ordered Ba₀.₅Ca₀.₅Pd₅ (Pmmm, No. 47) | r2SCAN | field gradient Vzz (Ba): 5.79 ×10²¹ V/m² | field gradient's asymmetry (Ba): 0.12 | quadrupole coupling size (Ba): 33.1 MHz | highest NQR line (Ba): 16.6 MHz | field gradient Vzz (Ca): 2.70 ×10²¹ V/m² | field gradient's asymmetry (Ca): 0.08
Hf6NiRh5 (Immm) | r2SCAN | field gradient Vzz (Ni): -0.48 ×10²¹ V/m² | field gradient's asymmetry (Ni): 0.65 | quadrupole coupling size (Ni): 1.88 MHz | highest NQR line (Ni): 1.00 MHz
K3TlF4 (Amm2) | r2SCAN | field gradient Vzz (Tl): -3.50 ×10²¹ V/m² | field gradient's asymmetry (Tl): 0.32
barium strontium manganese telluride BaSrMnTe₃ (Cmcm, No. 63) | r²SCAN+rVV10 | field gradient Vzz (Ba): -4.85 ×10²¹ V/m² | field gradient's asymmetry (Ba): 0.05 | quadrupole coupling size (Ba): 27.7 MHz | highest NQR line (Ba): 13.8 MHz | field gradient Vzz (Sr): 1.10 ×10²¹ V/m² | field gradient's asymmetry (Sr): 0.74
C₂GaKO₆ (R3̄, No. 148) | r2SCAN | field gradient Vzz (K): -3.51 ×10²¹ V/m² | field gradient's asymmetry (K): 0.00 | quadrupole coupling size (K): 5.12 MHz | highest NQR line (K): 2.56 MHz | field gradient Vzz (Ga): 0.96 ×10²¹ V/m² | field gradient's asymmetry (Ga): 0.00
lanthanum gallium chloride La₃Ga₄Cl (I4/mcm, No. 140) | r2SCAN | field gradient Vzz (Ga): 4.11 ×10²¹ V/m² | field gradient's asymmetry (Ga): 0.28 | quadrupole coupling size (Ga): 17.0 MHz | highest NQR line (Ga): 8.61 MHz | field gradient Vzz (Cl): -1.57 ×10²¹ V/m² | field gradient's asymmetry (Cl): 0.00
scandium magnesium telluride Sc₆MgTe₂ (P6̄2m, No. 189) | r2SCAN | field gradient Vzz (Mg): 0.73 ×10²¹ V/m² | field gradient's asymmetry (Mg): 0.00 | quadrupole coupling size (Mg): 3.51 MHz | highest NQR line (Mg): 1.05 MHz | field gradient Vzz (Te): -6.25 ×10²¹ V/m² | field gradient's asymmetry (Te): 0.00
indium molybdenum oxide InMoO₄ (P3̄m1, No. 164) | r²SCAN+U | field gradient Vzz (Mo): 1.29 ×10²¹ V/m² | field gradient's asymmetry (Mo): 0.00 | quadrupole coupling size (Mo): 0.684 MHz | highest NQR line (Mo): 0.205 MHz
Sr₅Mg intermetallic (P4/mmm, No. 123) | r2SCAN | field gradient Vzz (Mg): 0.20 ×10²¹ V/m² | field gradient's asymmetry (Mg): 0.00 | quadrupole coupling size (Mg): 0.948 MHz | highest NQR line (Mg): 0.284 MHz
ordered Sr₀.₇₅Ca₀.₂₅O (Pm3̄m, No. 221) | r2SCAN | field gradient Vzz (Sr): -0.054 ×10²¹ V/m² | field gradient's asymmetry (Sr): 0.00 | quadrupole coupling size (Sr): 0.399 MHz | highest NQR line (Sr): 0.067 MHz | field gradient Vzz (Ca): 0.00 ×10²¹ V/m²
AgBaLuSSe₂ (Cmcm, No. 63) | r²SCAN+rVV10 | field gradient Vzz (Lu): 5.74 ×10²¹ V/m² | field gradient's asymmetry (Lu): 0.20 | quadrupole coupling size (Lu): 485 MHz | highest NQR line (Lu): 103 MHz | field gradient Vzz (Se): 8.64 ×10²¹ V/m² | field gradient's asymmetry (Se): 0.38
TiZnSn intermetallic (Cmmm, No. 65) | r2SCAN | field gradient Vzz (Ti): 1.71 ×10²¹ V/m² | field gradient's asymmetry (Ti): 0.95 | quadrupole coupling size (Ti): 10.2 MHz | highest NQR line (Ti): 1.97 MHz | field gradient Vzz (Sn): 18.4 ×10²¹ V/m² | field gradient's asymmetry (Sn): 0.42